Simulation summary

Crystal  Case  Functional  Remark  Result
Cl-decorated V_S near the interface between amorphous SiO2 and monolayer MoS2  interface 1, 1.5 Å deep in the monolayer MoS2  HSE06+D3(BJ)  one site in one model; not checked against measurements  Cl binding energy at fixed charge state q = +1 (free-atom reference, positive = bound) 5.08 eV; Cl binding energy at fixed charge state q = 0 (free-atom reference, positive = bound) 3.62 eV; Cl binding energy vs. the free atom, positive when bound, E_F at the 1L-MoS2 VBM 5.02 eV; energy to remove the bound Cl as a free atom, with E_F at mid-gap in monolayer MoS2 3.96 eV
V_O–Cl pair near the monoclinic HfO2(001)/amorphous SiO2 heterointerface  0.2 Å from interface 1 in m-HfO2  DFT-HSE06  one site in one model; the defect moves or rebonds away from this site; includes a wider rearrangement of the stack; its depth differs with its charge; not checked against measurements  Cl binding energy at fixed charge state q = +1 (free-atom reference, positive = bound) 4.75 eV; Cl binding energy at fixed charge state q = 0 (free-atom reference, positive = bound) 2.61 eV; Cl binding energy at fixed charge state q = -1 (free-atom reference, positive = bound) 3.97 eV; binding energy (positive if bound) relative to a free Cl atom (Fermi level at the VBM of monoclinic HfO2) -1.66 eV; binding energy (positive if bound) relative to a free Cl atom (Fermi level at mid-gap of monoclinic HfO2) 1.18 eV; binding energy (positive if bound) relative to a free Cl atom (Fermi level at the CBM of monoclinic HfO2) 3.86 eV
V_N–Cl pair near the Si3N4/Al0.25Ga0.75N heterointerface on the polar faces  amorphous Si3N4 on Al0.25Ga0.75N(0001) (metal polarity), interface 1, 1.2 Å into the Si3N4  DFT-HSE06  one site in one model; includes a wider rearrangement of the stack; not checked against measurements  Cl binding energy at fixed charge state q = 0 (free-atom reference, positive = bound) 1.47 eV; chlorine binding energy referenced to the isolated atom in the n-type limit (Fermi energy at the CBM of Al0.25Ga0.75N, positive if favorable) 0.90 eV